{"formula": "SiCl3CH3 adsorbed on the (131) surface of C54-phase TiSi2 with mixed Si/Ti termination (lattice parameters a < b < c)", "xc": "rev-vdW-DF2", "remark": "this method missed its lab check", "E_ads (negative if bound) [eV]": -0.95, "ΔE_form (ref. CH4(g), SiH4(g), HCl(g), H2(g)) [eV]": -3.33}
{"formula": "MgZnO2 (Pmc21) with 12.5% of the Mg sites occupied by Al (2.6×10²¹ cm⁻³)", "case": "ordered alloy, periodic dopants in charge state q = 0, undoped lattice parameters from r2SCAN, w/o SOC", "xc": "TASK on r2SCAN geometries", "remark": "not checked against measurements", "number of delocalised electrons contributed per dopant": 1}